First-principles data

C₁₀H₁₈CoN₂O₈ (space group P2₁/c) by r²SCAN+rVV10 → opposite-spin valence band edge below the VBM 0.25 eV, spin splitting between the conduction band edges 1.02 eV
YbOBr (space group P4/nmm) by r²SCAN+rVV10 → opposite-spin valence band edge below the VBM 0.23 eV, spin splitting between the conduction band edges 4.36 eV
C₂₈H₂₈N₂NiO₂S₄ (space group P-1) by r²SCAN+rVV10 → opposite-spin valence band edge below the VBM 0.80 eV, spin splitting between the conduction band edges 0.03 eV
Cu2CoMn3(PO4)6 (space group P1) by r²SCAN+U → opposite-spin valence band edge below the VBM 0.70 eV, spin splitting between the conduction band edges 0.34 eV